Calculations on Mg4TaNbN6 in C2 with vdW-DF3-opt1 yield a volume of 12.2 Å³/atom.